Computed values

We ran HSE06 with r²SCAN's spin-orbit shift on CdPSe3 on PtTeSe and found that its theoretical bandgap of PtTeSe is 1.131 eV and its theoretical bandgap of CdPSe3 is 2.368 eV.
When F-43m AlSb(110) on P21/c SrNb2O6(010) is calculated with r²SCAN+rVV10, the work of separation (WoS) is 0.62 J/m², the minimum interfacial distance is 1.78 Å and the dipole potential step across the interface is 1.02 eV.